With DD-PBE0, we obtain for incorporated water (one molecule, as H2O or two hydroxyls) in low-density InGaZnO₄ glass (ρ = 5.53 g·cm⁻³) (at a site beside a void where it rests at charge 0 as two hydroxyls, with O bonded to Ga at 1.94 Å, In at 2.27 Å, and O bonded to Zn at 1.94 Å, In at 2.09 Å) (remark: a learned potential made the glass; not checked against measurements, and a related check on crystals missed; one site in one model) an energy of two hydroxyls relative to the intact molecule of -0.56 eV.